DFT results

[transition-state theory on rev-vdW-DF2//r²SCAN+rVV10] hydrogen-terminated 4H-SiC(0001) surface with one H bonded to each topmost Si, reaction Si-H* + MoOCl4 → Si-(MoOCl4·H)*, supercell area 0.98 nm², p_gas = 10 Pa (remark: this method missed its lab check on sticking probabilities; an electron probably moves on adsorption; on the hexagonally stacked one of this polytype's two terraces): Arrhenius activation energy for reaction from the adsorbed state (250 °C) = 1.50 eV, log10 k_fwd (k_fwd in s⁻¹, adsorbed reactant) at 250 °C = -2.9, log10 of the gross forward rate per site in s⁻¹ at 250 °C, not corrected for the reverse reaction = -12.5
[transition-state theory on r²SCAN+rVV10] amorphous SiO2 with 4.1 F per nm², reaction RuO4 → RuO4* (with its Ru=O added across a bond of the surface's Si, which opens), 1.45 nm² cell, gas at 10 Pa (remark: this method missed its lab check on sticking probabilities; a higher saddle may lie on the way; an unconfirmed saddle; one patch of a glass that a learned potential made; the slab has a lower form; with estimated vibrations): Arrhenius activation energy for reaction from the adsorbed state (250 °C) = 1.01 eV, log10 of the prefactor of the reaction from the adsorbed state in s⁻¹ at 250 °C = 11.1, log10 k_fwd (k_fwd in s⁻¹, adsorbed reactant) at 250 °C = 1.4, log10 of the gross forward rate per site in s⁻¹ at 250 °C, not corrected for the reverse reaction = -5.6